Computed values

* intermediate formed when SiH2Cl2 oxidatively adds to Pt(CH3)2 in the gas phase to afford Pt(SiH2Cl)(CH3)2Cl, singlet, both breaking and forming bonds present: ωB97X-D3(BJ) S − ΣS(free reactants) at 298 K, 1 bar -163.8 J/(mol K), r_Pt–H (extra reactant–reactant bond) 1.75 Å, Mayer bond order of the additional Pt–H bond between the two reactants 0.36, sum of Hirshfeld charges on the atoms of the first reactant -0.01 e
* PH3 adsorbed on a free monolayer of h-BN, coverage 0.74 per nm², intact: HSE06-D3//r2SCAN+rVV10 (remark: not checked against measurements) adsorption energy E_ads (negative = exothermic) -0.22 eV
* amorphous Si2N2O, reaction Si-O + HCl → Si-Cl + H-O of one molecule with one Si-O bond, at one 1.63 Å bond picked for a low transition state, with the attacked Si bonded to 3 O and 1 N, and the leaving O to 2 Si at an angle of 122° to the bond, at the transition state: r2SCAN+rVV10 (remark: a learned potential made the glass; the attacked bond doesn't fully break) imaginary frequency ν‡ with the rest of the glass network frozen 700 cm⁻¹, Si···O separation of the attacked centre and the leaving atom 1.75 Å, internuclear distance r between the attacked silicon and the chlorine of the attacking molecule 2.54 Å, d(Cl_molecule–H_transferred) 1.50 Å, O···H distance (leaving atom to transferred atom) 1.27 Å
* the aqueous cleavage of the Si-O bond of Si(CH2SiH3)(OH)2-OSiH3 (a cluster model of a low-k film or a silane's monolayer) by acid hydrolysis with H3O⁺, 3 further explicit waters, etchant at 1 mol/L, an alternative to the lowest path found, direct path with no adduct: PBE0-D3(BJ)/SMD//B3LYP-D4 (remark: this method missed its lab check; probably too high, as the hydronium must stay beside the bond) Gibbs free energy barrier at 25 °C (largest rise from the reactants or any preceding minimum) 97.8 kJ/mol
* CoSi2 (Fm-3m), free-standing 0.75 nm thick (110) film, 4 atomic layers, with 5 N atoms/nm² adsorbed in an ordered layer on the top face, 300 K, current along [1-10]: RPBE on rescaled r2SCAN geometries (remark: not checked against measurements) conductance per unit width in the ballistic limit 5.01 G₀/nm, ballistic conductance per unit area 0.510 ×10¹⁵ S/m², area-normalized ballistic conductance relative to bulk 0.651, bulk-normalized conductivity (CRTA, same τ as bulk) 0.434, fraction of the adsorbate-free film's ballistic conductance along the same lattice direction 0.699
* [TaCl(OH)4(H2O)]⁰(aq), singlet state, octahedral geometry: B3LYP-D4/C-PCM with no outer waters maximum harmonic vibrational wavenumber 3828 cm⁻¹
* first intermediate in the aqueous cleavage of the Y-O bond of Y(OH)2(H2O)-OSi(OH)3 (a cluster model of a silicate of Y) by HF2⁻, 3 further explicit waters, etchant at 1 mol/L, a path on which the metal first binds the new group; at this point: with the bond whole and a new group other than water on the metal: ωB97M-V/SMD//B3LYP-D4 Wiberg bond index of the Y–O bond to the leaving group 0.47, intrinsic atomic orbital partial charge on the central yttrium atom 1.46 e, charge of the departing O atom in the intrinsic atomic orbital basis -1.02 e, Wiberg bond order of the new Y–F bond 0.58
* S substituting for Co at the coincidence interface of B20 CoSi(001) with two sheets of graphene, one solute per 0.77 nm² of interface, 4:15 surface-cell match, rotation angle 15°, graphene under 0.8% and -3% in-plane strain: r2SCAN+rVV10 (remark: not checked against measurements; an idealized interface, with no sites tried inside the graphene; may not be fully relaxed; the host has moments that may be an artifact; the interface was relaxed in a higher electronic state; a lower, rearranged form isn't counted) substitutional-solute segregation energy to the CoSi fracture surface from bulk CoSi (negative for favorable segregation) -5.49 eV
* clean tungsten (110) surface, bis(ethylcyclopentadienyl)ruthenium adsorbed on a full inhibitor layer of (dimethylamino)trimethylsilane (bound by SiMe3(NMe2) → SiC5H14N* + ½ H2; 2.0 per nm²), simulation cell cross-section 1.48 nm²: r2SCAN+rVV10 minimum C(molecule)–H(inhibitor) distance 2.50 Å, height of the precursor Ru atom above the topmost heavy atom of the undisturbed layer 2.6 Å, net molecular charge in the adsorbed state (Bader partitioning) 0.00 e
* hydroxylated α-Al2O3(0001) with 15.3 bridging OH/nm², reaction O-H* + MoF6 → O-MoF5* + HF (first ligand exchange), periodic surface cell, 1.37 nm²: r2SCAN+rVV10 (remark: not checked against measurements) ΔE_ads before reaction (negative if bound) -0.86 eV, reaction energy from separated reactants to separated products -0.72 eV, ΔE_rxn from the separated reactants to the adsorbed products, prior to desorption -1.42 eV, E_des of the gaseous product 0.70 eV
* a-In-Zn-O (cation ratio In:Zn = 1:3), O atom (bonded to 4 Zn; 3.26 Å from the defect) (the lower in coupling of 2 such) at an O vacancy holding one H (charge -1; as H on metal; the missing O was bonded to 1 In and 3 Zn; nearest metals Zn at 1.5 Å, Zn at 2.0 Å, Zn at 2.1 Å, In at 2.1 Å and In at 3.5 Å): LAK on r2SCAN geometries (remark: such values missed their lab check; a learned potential made the glass; it may ionize in a larger cell; metals trap two of the electrons, and in HSE06 such forms are almost never as stable as charge +1) C_Q (e²qQ/h) of ¹⁷O -1.76 MHz
* a-InGaZnO (In:Ga:Zn = 3:1:2), O atom (bonded to 1 In, 1 Ga and 1 Zn; 3.17 Å from the defect) at interstitial H (charge -1; as H on metal; nearest metals Zn at 1.8 Å, In at 1.9 Å, In at 2.8 Å, Zn at 3.1 Å and Ga at 3.3 Å): HSE06 on r2SCAN geometries (remark: such values missed their lab check; a learned potential made the glass; usually not the lowest form at this charge; the sign means little, as η is near 1) C_Q (e²qQ/h) of ¹⁷O -5.05 MHz
* ruthenium aluminide (Pm-3m), [001]-oriented step edge on the (110) face, unreconstructed single-layer step, vicinal (320) surface, terrace width 10.5 Å, most stable edge termination in PBEsol at mid-range chemical potentials, lowest-coordinated atom 8-fold Al, excess of 0.5 Al atoms per period relative to bulk plus terraces: r2SCAN+rVV10 on rescaled PBEsol geometries (remark: this method missed its lab check; the unreconstructed terrace may be unstable against steps) step formation energy per period at chemical potentials midway between the elemental limits -307 meV, step formation energy β per unit length (chemical potentials halfway between the elemental limits) -103.0 meV/Å, ruthenium-rich step-edge formation energy per repeat (μ_Ru at its pure-element value) 43 meV, aluminum-rich step-edge formation energy per repeat (μ_Al at its pure-element value) -657 meV
* Cu monomer on Mo(110): transition-state theory on r2SCAN+rVV10 (remark: this method missed its lab check on barriers) hopping rate per path in the easiest direction at 25 °C 3.7e+07 s⁻¹, hopping rate per path in the easiest direction at 100 °C 2.9e+08 s⁻¹, hopping rate per path in the easiest direction at 250 °C 3.1e+09 s⁻¹, hopping rate per path in the easiest direction at 400 °C 1.1e+10 s⁻¹
* an isolated pair of neutral Cr and Nb atoms, lowest electronic state found, relative to the separate atoms: scalar-relativistic ωB97M-V (remark: not checked against measurements) potential energy of interaction with the atoms 2 Å apart -1.071 eV
* diamond cubic silicon, Sc_i, charge +2, spin 1/2, about C3v symmetry, nucleus: Si with 4 Si at 2.36 Å, 4.53 Å from the atom with the most spin, mean of 3 alike: r2SCAN on HSE06 geometries (remark: the isotropic part lacks core polarization) isotropic ²⁹Si hyperfine parameter A_iso -20.2 MHz, ²⁹Si anisotropic hyperfine parameter b (with A∥ = a + 2b) -0.39 MHz
* β-Si3N4 (P63/m), Cr on Si's site, charge -2, spin 2, about Cs symmetry, nucleus: N with 2 Si at 1.65 to 1.66 Å and 1 Cr at 1.94 Å, 1.94 Å from the atom with the most spin: DD-PBE0 on HSE06 geometries (remark: the sign means little, as η is near 1) quadrupolar coupling constant CQ for nitrogen-14 1.40 MHz
* Si(CH3)3(OC(CH3)(CHC(CH3)(O))) adsorbed on the Ir(111) surface: r2SCAN+rVV10//rev-vdW-DF2 (remark: the same calculation in rev-vdW-DF2 missed its lab check on binding energies) harmonic ΔG_ads at 200 °C, 10 Pa -1.11 eV, harmonic ΔG_ads at 300 °C, 10 Pa -0.77 eV, harmonic ΔG_ads at 400 °C, 10 Pa -0.43 eV
* gas-phase abstraction Cu(iPr-amd) + OH → Cu(CH3CH(CH2)NC(CH3)NCH(CH3)CH3) + H2O, iPr-amd: N,N'-diisopropylacetamidinate: PBE0-D3(BJ)//ωB97X-D3(BJ) (remark: the same calculation in ωB97M-V missed its lab check on transition metals' reaction enthalpies) enthalpy change of the reaction at 298 K -103.0 kJ/mol
* AlN (wurtzite), Cr content 16.7% of cation sites, unstressed, one Al40Cr8N48 SQS, uniform polarity inversion across the flat-layer hexagonal state: DFT-LDA (remark: not checked against measurements; an electronic state is unsure) polarization reversal barrier 87.5 meV per formula unit, energy difference between the reversed and initial states at fixed dopant positions 4.7 meV per formula unit
* reaction Ru(chd)(CO)3* → Ru(cyclo[CH2CHCHCHCHCH])(CO)3* + H* on Ru(0001) precovered with 1.3 chd per nm², 1.59 nm² cell, chd: 1,3-cyclohexadiene: rev-vdW-DF2 (remark: the search may have missed a lower arrangement of the layer) dTS(C-H), breaking bond 1.41 Å, absolute value of the transition-state imaginary frequency, frozen slab 738 cm⁻¹, total net Bader charge of the adsorbed species in the TS geometry -1.33 e, zero-point energy correction to the forward activation energy -0.23 eV
* adsorbed Si2H6 on hydroxylated bixbyite-type Y2O3(111), 3.1 bridging OH/nm², molecular adsorption, coverage 0.52 nm⁻²: HSE06-D3//r2SCAN+rVV10 (remark: not checked against measurements) adsorption energy E_ads (negative = exothermic) -1.45 eV
* free-standing wurtzite (P6_3mc) GaN(10-10) slab with 5 cation layers, clean surface: r2SCAN+rVV10 (remark: not checked against measurements; the k-mesh can miss a band edge) energy from the valence band maximum to the vacuum level (average of both surfaces) 5.91 eV, EA (average of both surfaces) 3.97 eV, theoretical bandgap energy (counting any surface states) 1.9 eV
* the aqueous cleavage of the Ge-O bond of GeCl3-OGeH3 (a cluster model of GeO2) by H3PO4, 3 further explicit waters, etchant at 1 mol/L, associative path: ωB97M-V/C-PCM//B3LYP-D4 (remark: this method missed its lab check) Gibbs free energy of the product complex relative to the separated reactants at 25 °C 32.0 kJ/mol